compound; space group; functional; remark; enthalpy of formation [eV/atom]
CaMgTe2; R-3m; hybrid DFT (HSE06); -; -1.38
Sr2MgAl2In; Cm, no. 8; MACE-MPA-0 (machine-learned potential); -; -0.26
YPdZnGe2; I-4m2, no. 119; r2SCAN+SOC; -; -0.70
Mo6Ge2P; P-62m; DFT (r2SCAN); -; -0.17
SrGaAlTe4; P4/nbm, no. 125; r2SCAN+D3(BJ)-ATM; -; -0.94
Cs2AgRhF6; Fm-3m, no. 225; r2SCAN-L; -; -2.20
NaAuI2; P63/mmc, no. 194; DFT (PBEsol); -; -0.70
HfNi6Al; P4/mmm, no. 123; PET-OMat-S (machine-learned potential); -; -0.49
Sc4S4TeSe; C2/m, no. 12; PET-MAD-S 1.6 (machine-learned potential); -; -2.03
TaMoCN; Imm2, no. 44; LDA+SOC; doubtful: it includes the strain energy of another functional's geometry; -0.83
Y2TaVO8; I-4m2, no. 119; vdW-DF-C09; doubtful: it includes the strain energy of another functional's geometry; -3.34
K2AuH5; I4mm, no. 107; PBEsol+SOC; doubtful: it includes the strain energy of another functional's geometry; -0.21
Pb2GeSiSe8; C2/m, no. 12; optB86b-vdW; doubtful: it includes the strain energy of another functional's geometry; -0.15
Ba2HfFeO6; Fm-3m, no. 225; hybrid DFT (HSE06); -; -2.66
In6BP4As3; R3m, no. 160; DFT (r2SCAN); -; -0.19
Zn3CdSeS2Te; Cm, no. 8; r2SCAN+D3(BJ)-ATM; -; -0.80